Simulation summary

| Formula | Symmetry | System | Method | Average volume per atom [Å3/atom] |
|---|---|---|---|---|
| tetragonal Ta3 Tl1 | P4/mmm, No. 123 | at 4.5 GPa | DFT-HSE06 | 18.4 |
| lithium niobate-type zinc metagermanate | - | - | PBE0 | 9.5 |